vdW-DF3-opt1 run on CuSc₂Ge₂ (C2/m), (010) surface plane, 6.0 Å slab (remark: doubtful: it includes the strain energy of another functional's geometry) finished: specific surface energy = 1.76 J m-2
r2SCAN run on Ni₅Ta (Cmmm), (100) surface plane, 5.4 Å slab finished: specific surface energy = 2.74 J m-2
HSE12s run on GaZn₄Ba₅ (P4/mmm), (110) surface plane, 8.5 Å slab (remark: doubtful: it includes the strain energy of another functional's geometry) finished: specific surface energy = 0.45 J m-2
PET-OMat-S (machine-learned potential) run on Al₆Ni (R-3), (11-20) surface plane, 11.0 Å slab finished: specific surface energy = 0.88 J m-2
HSE06 run on Ga₃CuIr₄ (I4/mmm), (100) surface plane, 8.5 Å slab (remark: doubtful: it includes the strain energy of another functional's geometry) finished: specific surface energy = 2.01 J m-2
HSE06 run on orthorhombic Np, (001) surface plane, 5.9 Å slab (remark: doubtful: it includes the strain energy of another functional's geometry) finished: specific surface energy = 2.11 J m-2
HSE12s run on ScPdIn2 (Cmcm), (001) surface, 3.6 Å film (remark: doubtful: it includes the strain energy of another functional's geometry) finished: specific surface energy = 1.37 J m-2
PET-MAD-S 1.6 (machine-learned potential) run on SrGa2Al (Pnma), (001) surface, 11.4 Å film finished: specific surface energy = 0.90 J m-2
SOGGA run on HfFe₂F₈ (I-42m), (110) surface plane, 7.0 Å slab (remark: doubtful: it includes the strain energy of another functional's geometry) finished: specific surface energy = 0.59 J m-2
LDA run on Ga₅CuTi₄ (P4/m), (110) surface plane, 13.1 Å slab (remark: doubtful: it includes the strain energy of another functional's geometry) finished: specific surface energy = 2.25 J m-2
r2SCAN run on SnSi₄C (Imm2), (100) surface plane, 5.4 Å slab finished: specific surface energy = 1.01 J m-2
r2SCAN+D3(BJ) run on SnGeO₄ (C2/m), (001) surface plane, 22.3 Å slab finished: specific surface energy = 0.76 J m-2
optPBE-vdW run on Hf₃N (P6₃22), (11-20) surface plane, 8.3 Å slab (remark: doubtful: it includes the strain energy of another functional's geometry) finished: specific surface energy = 2.62 J m-2
PET-OMat-S (machine-learned potential) run on Ni3AgSn3 (Cm), (010) surface, 4.1 Å film finished: specific surface energy = 0.91 J m-2
PET-MAD-S 1.6 (machine-learned potential) run on NbW4Mo (Amm2), (010) surface, 7.9 Å film finished: specific surface energy = 3.83 J m-2
optB88-vdW run on BiLa₂Te (R-3m), (11-20) surface plane, 9.2 Å slab (remark: doubtful: it includes the strain energy of another functional's geometry) finished: specific surface energy = 0.91 J m-2
PBEsol run on SrHN (Pnma), (110) surface, 10.4 Å film finished: specific surface energy = 0.54 J m-2
r2SCAN+SOC run on InPtMg (F-43m), (110) surface plane, 6.7 Å slab (remark: doubtful: it includes the strain energy of another functional's geometry) finished: specific surface energy = 1.02 J m-2
PBEsol run on Ni₃Ti₃GeSi₂ (P-62m), (10-10) surface plane, 5.3 Å slab finished: specific surface energy = 2.95 J m-2
MEAM (force field) run on NiCo₂Fe₂ (I4mm), (100) surface plane, 6.1 Å slab finished: specific surface energy = 2.24 J m-2
r2SCAN+SOC run on Cu₄Pd₅W (P4/mmm), (110) surface plane, 7.9 Å slab (remark: doubtful: it includes the strain energy of another functional's geometry) finished: specific surface energy = 1.90 J m-2
PBEsol run on GaHgSbTe (R3m), (11-20) surface plane, 4.4 Å slab finished: specific surface energy = 0.27 J m-2
PET-OMat-S (machine-learned potential) run on inverse Heusler Mn2CoGa (F-43m), (110) surface, 8.0 Å film finished: specific surface energy = 1.84 J m-2
MACE-MPA-0 (machine-learned potential) run on HfCrAl4 (Pmma), (001) surface, 6.6 Å film finished: specific surface energy = 1.25 J m-2
HSEsol run on Ag₂Zr (I4/mmm), (100) surface plane, 3.5 Å slab (remark: doubtful: it includes the strain energy of another functional's geometry) finished: specific surface energy = 1.76 J m-2
PBEsol run on AlTi₅Sb₂ (I4/mcm), (101) surface plane, 6.9 Å slab finished: specific surface energy = 1.81 J m-2
SevenNet-l3i5 (machine-learned potential) run on DyPd2Sn (Fm-3m), (110) surface, 7.1 Å film finished: specific surface energy = 0.78 J m-2
SevenNet-l3i5 (machine-learned potential) run on Mg4NiCu2 (R-3m), (0001) surface, 7.0 Å film finished: specific surface energy = 0.67 J m-2
HISS run on SnRu₅Ti₄ (P4/mmm), (110) surface plane, 6.5 Å slab (remark: doubtful: it includes the strain energy of another functional's geometry) finished: specific surface energy = 2.79 J m-2
EAM (force field) run on FeNi₃ (P4/nmm), (100) surface plane, 4.9 Å slab finished: specific surface energy = 1.97 J m-2
r2SCAN run on CaCuO2 (Cmmm), (110) surface, 8.1 Å film finished: specific surface energy = 1.34 J m-2
vdW-DF3-opt2 run on YLi₃As₂ (P-3m1), (10-10) surface plane, 10.9 Å slab (remark: doubtful: it includes the strain energy of another functional's geometry) finished: specific surface energy = 1.32 J m-2